PtSeTe in P3m1, #156, neutral antisite Pt on the Te sublattice, 27-atom cell, from the pure elements; PBEsol; E$_f$ 1.42 eV
zinc-blende Si$_{0.5}$Ge$_{0.5}$ in F$\bar{4}$3m, #216, neutral Ge vacancy, 32-atom cell, Ge-rich; LDA (remark: doubtful: it includes the strain energy of another functional's geometry); E$_f$ 4.03 eV
Sn$_2$GeSiO$_8$ in Cmm2, #35, Bi atom occupying a Sn lattice site (site 2 of 2), 1 in 4; PBE (remark: doubtful); cell spin magnetic moment 0.246 μB; largest single-site spin moment (m$_{max}$) 0.054 μB
WSeTe in P6$_3$mc, #186, two-dimensional structure, 1 layer; HSE03 (remark: doubtful: the step to a band edge, which was taken from another method's bands, may not hold here); ionization energy 4.84 eV
In2Ga2SbP3 in Cmm2; r2SCAN; empirical Vickers hardness estimate 5.695 GPa; longitudinal acoustic velocity (polycrystalline average) 4.921 km/s; S-wave velocity of the polycrystalline material 2.788 km/s; θ$_D$ from the mean sound velocity 315.8 K
beta-tin(IV) nitride, C atom occupying a N lattice site (site 2 of 2), 1 in 16; HSE06@PBE; calculated maximum gap around the Fermi energy 1.357 eV; calculated energy gap between occupied and unoccupied states 1.357 eV; cell spin magnetic moment 1 μB; largest single-site spin moment (m$_{max}$) 0.244 μB; vs experiment: undoped Sn3N4 (γ, spinel, Fd-3m): band gap = 1.6 eV (direct, approximate)
La2Cu2Cd in Cmmm, (100) surface, 4.3 Å film; PBE; mean nearest-neighbour (NN) spacing 2.760 Å; extent of the slab's atomic coordinates along the surface normal 2.472 Å; closest atom–atom distance 2.660 Å
Cu$_3$BiSe$_2$O$_8$Cl francisite, neutral Cu vacancy (site 1 of 2), 30-atom cell; HSEsol (remark: doubtful); calculated maximum gap around the Fermi energy 1.325 eV
vanadium aluminum carbide MAX phase in P6$_3$/mmc, #194, (10$\bar{1}$0) face, 7.5 Å film; PET-OMAD-S (machine-learned potential); γ$_{surf}$ 3.18 J/m^2
ScNb in P$\bar{6}$m2, #187, (11$\bar{2}$0) face, 9.2 Å film; PBEsol (remark: doubtful: it includes the strain energy of another functional's geometry); γ$_{surf}$ 1.37 J/m^2
AlB4P5 in Cm, neutral B vacancy (site 2 of 4), 30-atom cell, from the pure elements; PET-OMat-S (machine-learned potential); E$_f$ 2.78 eV
TaWSi$_4$ in C2/m, #12, (100) face, 12.0 Å film; PBE; γ$_{surf}$ 2.16 J/m^2
SnSi$_5$C$_6$ in P3m1, #156; PBE; elastic constant C$_{13}$ 54.31 GPa; elastic constant C$_{33}$ 481.1 GPa; elastic constant C$_{44}$ 128.7 GPa
ordered In$_{0.5}$Ga$_{0.5}$S in P$\bar{6}$m2, #187, neutral H interstitial, 32-atom cell; PBE+D3(BJ); largest host-atom relaxation distance 0.285 Å
BiSbSe$_3$ in R3m, #160, two-dimensional structure, 1 layer; r2SCAN+D3(BJ); calculated bandgap 0.95 eV
ordered Ge$_{0.4}$Si$_{0.6}$ in C2/m, #12, (100) face, 9.8 Å film, hydrogen-capped; PBE0@PBE; ionization energy 5.02 eV
YTaC$_2$ in R$\bar{3}$m, #166, (10$\bar{1}$0) face, 4.7 Å film; LDA; mean nearest-neighbour (NN) spacing 2.109 Å; extent of the slab's atomic coordinates along the surface normal 3.718 Å; closest atom–atom distance 1.952 Å
Te in P3121, (0001) surface, 4.0 Å film; PW91+SOC; work function φ 4.21 eV; vs experiment: Te (P3121): work function = 4.8 eV (photoelectric)
TiWO$_5$ in Pmn2$_1$, #31, (100) face, 9.5 Å film; LDA; ionization energy 6.91 eV
PtPdSe2S2 in P-1, Br substituting for Se (next to 2 Pt and 1 Se), 12.5% Br; rev-vdW-DF2; cell spin magnetic moment 0.928 μB; largest single-site spin moment (m$_{max}$) 0.275 μB
ordered Mg$_{0.4}$Zn$_{0.6}$Te in R3m, #160, (010) face, 4.4 Å film; PBEsol; mean nearest-neighbour (NN) spacing 2.604 Å; extent of the slab's atomic coordinates along the surface normal 2.896 Å; closest atom–atom distance 2.552 Å
HfTaC$_2$ in R$\bar{3}$m, #166, neutral Hf vacancy, 28-atom cell; PBEsol; average outward relaxation of the first-neighbor shell around the defect 0.059 Å; largest host-atom relaxation distance 0.083 Å
HfTaZr2Fe8 in P3m1; RPBE (remark: doubtful: it includes the strain energy of another functional's geometry); HfZrFe$_4$–TaZrFe$_4$ mixing energy (P$\bar{6}$m2 endmembers as reference) 2.679 meV/atom
H$_4$MnO$_2$Br$_2$ in C2/m, #12; PBEsol (remark: not the ground state); total magnetic moment per atom 0.56 μB per atom
BiSbSeTe$_2$ in C2/m, #12, two-dimensional structure, 2 layers; BLYP+D3(BJ); electron affinity χ 4.13 eV
Na2AgCuI4 in P-42m; r2SCAN (remark: doubtful: the cell and its end members may not have kept one structure); Na$_3$CuI$_4$–Ag$_3$CuI$_4$ mixing energy (P$\bar{4}$3m endmembers as reference) 4.770 meV/atom
NbW2ReS8 in Pmm2, orthorhombic; r2SCAN+D3(BJ); E$_{form}$ -0.93 eV atom⁻¹
BaMnGe in P4/nmm, Ca substituting for Ba, 25% Ca; LDA; lattice constant a 3.909 Å; unit-cell parameter c 9.361 Å; average distance from the impurity site to the 4 nearest atoms 2.993 Å; volume change per atom -8.019 %
ordered Ge$_{0.5}$Sn$_{0.5}$O$_2$ in Cmmm, #65, (010) face, 6.6 Å film; PBE (remark: doubtful: it includes the strain energy of another functional's geometry); γ$_{surf}$ 0.79 J/m^2
Al in Fm-3m, (001) surface, 18.1 Å film; LDA; γ$_{surf}$ 1.15 J/m^2; vs experiment: Al (Fm-3m): mean surface energy = 0.98 J/m² (solid-vapor surface)
α-silicon nitride, Ge atom occupying a N lattice site (site 2 of 4), 1 in 16; PBE (remark: doubtful); ΔE$_{sub}$ 6.48 eV
rock-salt zirconium monocarbide in Fm$\bar{3}$m, #225, (001) face, 9.3 Å film; PBE (remark: doubtful: it includes the strain energy of another functional's geometry); γ$_{surf}$ 1.59 J/m^2; vs experiment: ZrC (Fm-3m): mean surface energy = 0.9 J/m²